{"formula": "ZrScYB₆", "sg": "P6mm, hexagonal", "xc": "r2SCAN", "net magnetic moment μ [Bohr magnetons per atom]": 0.00}
{"formula": "Mo₃Rb₂O₁₀", "sg": "C2/c, monoclinic", "xc": "r2SCAN", "net magnetic moment μ [Bohr magnetons per atom]": 0.00}
{"formula": "K₆Ta₃Nb₃O₂₄B₄", "sg": "Pm, monoclinic", "xc": "r2SCAN", "net magnetic moment μ [Bohr magnetons per atom]": 0.00}
{"formula": "FeB₂O₄", "sg": "I-4, tetragonal", "xc": "HSE06", "net magnetic moment μ [Bohr magnetons per atom]": 0.00}
{"formula": "Ir₂Ba₂LiKO₉", "sg": "P6₃/mmc, hexagonal", "xc": "r2SCAN", "remark": "the magnetic order is undecided", "net magnetic moment μ [Bohr magnetons per atom]": 0.00}
{"formula": "zinc-blende HgSe", "sg": "F-43m", "xc": "r2SCAN+rVV10", "net magnetic moment μ [Bohr magnetons per atom]": 0.00}
{"formula": "MgTiB₂O₆", "sg": "R-3, rhombohedral", "xc": "r2SCAN+U", "net magnetic moment μ [Bohr magnetons per atom]": 0.00}
{"formula": "NiSmSrO₄", "sg": "I4mm, tetragonal", "xc": "r2SCAN", "remark": "4f moments left out; the magnetic order is undecided", "net magnetic moment μ [Bohr magnetons per atom]": 0.00}
{"formula": "Bi₃Sr₄Te", "sg": "Im-3m, cubic", "xc": "r2SCAN+rVV10", "net magnetic moment μ [Bohr magnetons per atom]": 0.00}
{"formula": "In₃CsTe₄", "sg": "C2/c, monoclinic", "xc": "HSEsol", "net magnetic moment μ [Bohr magnetons per atom]": 0.00}
{"formula": "Ir₂KAs₂", "sg": "I4/mmm, tetragonal", "xc": "r2SCAN", "net magnetic moment μ [Bohr magnetons per atom]": 0.00}
{"formula": "Ga₂O", "sg": "P-3m1, trigonal", "xc": "r2SCAN", "net magnetic moment μ [Bohr magnetons per atom]": 0.00}
{"formula": "Cd₁₀AgLa", "sg": "I4₁/amd, tetragonal", "xc": "r2SCAN", "net magnetic moment μ [Bohr magnetons per atom]": 0.00}
{"formula": "Hf₂Zn₂LuF₁₅", "sg": "P2/c, monoclinic", "xc": "PBE0", "net magnetic moment μ [Bohr magnetons per atom]": 0.00}
{"formula": "ScKBr₄", "sg": "P2/c, monoclinic", "xc": "HSE06", "net magnetic moment μ [Bohr magnetons per atom]": 0.00}
{"formula": "V₂Hg₃O₆", "sg": "P-1, triclinic", "xc": "HSEsol", "net magnetic moment μ [Bohr magnetons per atom]": 0.00}
{"formula": "Zr₂YN₃", "sg": "P4/mmm, tetragonal", "xc": "r2SCAN", "net magnetic moment μ [Bohr magnetons per atom]": 0.00}
{"formula": "LaLu3Ti4O14", "sg": "R32", "xc": "PBEsol", "net magnetic moment μ [Bohr magnetons per atom]": 0.00}
{"formula": "InCo₂P", "sg": "Pmmn, orthorhombic", "xc": "r2SCAN", "net magnetic moment μ [Bohr magnetons per atom]": 0.00}
{"formula": "columbite-type Nb₂MgO₆", "xc": "HSE06", "net magnetic moment μ [Bohr magnetons per atom]": 0.00}
{"formula": "Si4As2O11", "sg": "P1", "xc": "r2SCAN", "net magnetic moment μ [Bohr magnetons per atom]": 0.00}
{"formula": "SnTiSi₂Se₆", "sg": "P-31c, trigonal", "xc": "r2SCAN+rVV10", "net magnetic moment μ [Bohr magnetons per atom]": 0.00}
{"formula": "AlZnON", "sg": "P3m1, trigonal", "xc": "r2SCAN", "net magnetic moment μ [Bohr magnetons per atom]": 0.00}
{"formula": "Cu2ZnTiS4", "sg": "I-4", "xc": "HSE06", "net magnetic moment μ [Bohr magnetons per atom]": 0.00}
{"formula": "NbCo₃La₅O₁₃", "sg": "P2₁, monoclinic", "xc": "r2SCAN+U", "remark": "the magnetic order is undecided", "net magnetic moment μ [Bohr magnetons per atom]": 0.00}
{"formula": "Mg3CdZn2Te6", "sg": "Cm", "xc": "r2SCAN+rVV10", "net magnetic moment μ [Bohr magnetons per atom]": 0.00}
{"formula": "PdLi₂", "sg": "R-3m, rhombohedral", "xc": "optB86b-vdW", "net magnetic moment μ [Bohr magnetons per atom]": 0.00}
{"formula": "Sc₃SiSe₂", "sg": "C2/m, monoclinic", "xc": "r2SCAN", "net magnetic moment μ [Bohr magnetons per atom]": 0.00}
{"formula": "VTl₃O₄", "sg": "I-43m, cubic", "xc": "r2SCAN", "net magnetic moment μ [Bohr magnetons per atom]": 0.00}
{"formula": "WLu₆O₁₂", "sg": "R-3, rhombohedral", "xc": "HSE06", "net magnetic moment μ [Bohr magnetons per atom]": 0.00}
{"formula": "La₄Si₃", "sg": "I-43d, cubic", "xc": "r2SCAN+rVV10", "net magnetic moment μ [Bohr magnetons per atom]": 0.00}
{"formula": "ThHg2", "sg": "P63/mmc", "xc": "r2SCAN", "net magnetic moment μ [Bohr magnetons per atom]": 0.00}